Compound  Space group  Case  Theory  Remark  Result
SrPdH4  Immm  +1.5% shear strain between [001] and [100]  vdW-DF2  -  strain energy per atom 0.025 meV/atom; shear stress 0.039 GPa
CMn3Zn  Pm-3m  +2.4% biaxial strain in the (110) plane  r2SCAN  doubtful  strain energy per atom 12.09 meV/atom
WMo2S5Te  P3m1  -0.5% biaxial strain in the (0001) plane  rVV10  -  strain energy per atom 0.675 meV/atom; average in-plane stress (σ_xx + σ_yy)/2 (tensile > 0) -1.119 GPa
O2SrZn  R-3m  +2.4% biaxial strain in the (0001) plane  rigid-ion Morse (force field)  doubtful: it relaxed to a cell whose proportions differ from the given one's by over 8%  strain energy per atom 4.297 meV/atom; average in-plane stress (σ_xx + σ_yy)/2 (tensile > 0) 1.406 GPa
AlAs4Ga4P  R3m  -1.5% biaxial strain in the (0001) plane  PET-OMat-S+D3(BJ) (machine-learned potential)  -  strain energy per atom 5.067 meV/atom; average in-plane stress (σ_xx + σ_yy)/2 (tensile > 0) -2.479 GPa
AlZn3  C2/m  +2% biaxial strain in the (010) plane  PBEsol  doubtful: the k-mesh, or the interpolation on it, may be too coarse  strain energy per atom 4.149 meV/atom; average in-plane stress (σ_xx + σ_yy)/2 (tensile > 0) 1.545 GPa
CdSe4Zn3  R3m  +1.2% biaxial strain in the (11-20) plane  r2SCAN  -  strain energy per atom 2.403 meV/atom; average in-plane stress (σ_xx + σ_yy)/2 (tensile > 0) 1.317 GPa
Ca6Se8Zr  Fm-3m  +1.2% biaxial strain in the (111) plane  PET-OMat-S (machine-learned potential)  -  strain energy per atom 1.957 meV/atom; average in-plane stress (σ_xx + σ_yy)/2 (tensile > 0) 0.923 GPa
zinc-blende CdTe  F-43m  +1.5% uniaxial strain along [110]  Stillinger-Weber (force field)  -  strain energy per atom 1.261 meV/atom; uniaxial stress σ (positive in tension) 0.798 GPa
Ru5Si4Ta  P4/mmm  +1.5% biaxial strain in the (110) plane  HSE06  doubtful  strain energy per atom 5.461 meV/atom
AsCs2F6Rb  Fm-3m  -0.8% uniaxial strain along [110]  PBEsol  -  strain energy per atom 0.079 meV/atom; uniaxial stress σ (positive in tension) -0.151 GPa
BeS2Zn  R3m  +0.8% biaxial strain in the (0001) plane  MS2  -  strain energy per atom 0.950 meV/atom; average in-plane stress (σ_xx + σ_yy)/2 (tensile > 0) 1.461 GPa
MgSe  R3m  +3% uniaxial strain along [1-100]  PBEsol+D3(BJ)  -  strain energy per atom 2.888 meV/atom; uniaxial stress σ (positive in tension) 1.208 GPa
CGeSi2  I-42d  -2.25% biaxial strain in the (001) plane, other dimensions held  r2SCAN  -  strain energy per atom 16.18 meV/atom; average in-plane stress (σ_xx + σ_yy)/2 (tensile > 0) -8.011 GPa
rock-salt SrO  Fm-3m  -1.2% biaxial strain in the (110) plane  WC  -  strain energy per atom 3.140 meV/atom; average in-plane stress (σ_xx + σ_yy)/2 (tensile > 0) -2.378 GPa
Mg3O4Zn  Pm-3m  -4.5% uniaxial strain along [111]  rigid-ion Morse (force field)  -  strain energy per atom 15.89 meV/atom; uniaxial stress σ (positive in tension) -11.62 GPa
AsAu2Ca2P  P3m1  +3.6% shear strain between [0001] and [11-20]  vdW-DF-cx  -  strain energy per atom 2.509 meV/atom; shear stress 1.050 GPa
S2Zr  R-3m  +0.5% biaxial strain in the (0001) plane  rVV10  -  strain energy per atom 0.544 meV/atom; average in-plane stress (σ_xx + σ_yy)/2 (tensile > 0) 0.747 GPa
AgLaLi2P2  P-3m1  +3% uniaxial strain along [0001], other dimensions held  PET-MAD-S 1.6 (machine-learned potential)  -  strain energy per atom 5.904 meV/atom; uniaxial stress σ (positive in tension) 3.377 GPa
ZnTe  F-43m  +1% uniaxial strain along [111]  rMS-RPBEl  -  strain energy per atom 1.044 meV/atom; uniaxial stress σ (positive in tension) 1.037 GPa
Nb3In  Pm-3n  +1% biaxial strain in the (110) plane  PET-OMAD-S (machine-learned potential)  -  strain energy per atom 1.267 meV/atom; average in-plane stress (σ_xx + σ_yy)/2 (tensile > 0) 1.082 GPa
PbCdSn2Te4  P2/m  -2.4% uniaxial strain along [001]  PET-OMat-S (machine-learned potential)  -  strain energy per atom 2.185 meV/atom; uniaxial stress σ (positive in tension) -0.883 GPa
4H-Ag  P63/mmc  -1% biaxial strain in the (0001) plane  PBEsol  doubtful  strain energy per atom 2.180 meV/atom
Ruddlesden-Popper O4Sr2Ti  -  +3.6% shear strain between [110] and [001]  r2SCAN  -  strain energy per atom 4.011 meV/atom; shear stress 2.628 GPa
Ag2HgS2Se2Sn  Fmm2  +2.4% biaxial strain in the (001) plane, other dimensions held  PBEsol  -  strain energy per atom 10.35 meV/atom; average in-plane stress (σ_xx + σ_yy)/2 (tensile > 0) 2.557 GPa
InAl3N3As  R3m  +1.5% biaxial strain in the (0001) plane  HSE12s+SOC  doubtful  strain energy per atom 5.630 meV/atom
BaY2O4  Fd-3m  +2.25% biaxial strain in the (110) plane, other dimensions held  r2SCAN  -  strain energy per atom 12.69 meV/atom; average in-plane stress (σ_xx + σ_yy)/2 (tensile > 0) 5.208 GPa
LaPSeSr  R3m  +0.8% biaxial strain in the (0001) plane  vdW-DF2  -  strain energy per atom 1.195 meV/atom; average in-plane stress (σ_xx + σ_yy)/2 (tensile > 0) 0.749 GPa
OZn  -  -2% biaxial strain in the (10-10) plane  PBEsol  -  strain energy per atom 5.317 meV/atom; average in-plane stress (σ_xx + σ_yy)/2 (tensile > 0) -3.562 GPa
Ca5Se4Te  I4/m  -3% biaxial strain in the (001) plane  r2SCAN  -  strain energy per atom 21.15 meV/atom; average in-plane stress (σ_xx + σ_yy)/2 (tensile > 0) -4.454 GPa
BeCd2Te3  P3m1  -2.4% biaxial strain in the (0001) plane  r2SCAN  -  strain energy per atom 8.607 meV/atom; average in-plane stress (σ_xx + σ_yy)/2 (tensile > 0) -1.913 GPa
cubic NZr  -  +1.6% biaxial strain in the (110) plane  PET-MAD-S 1.6 (machine-learned potential)  -  strain energy per atom 7.906 meV/atom; average in-plane stress (σ_xx + σ_yy)/2 (tensile > 0) 6.381 GPa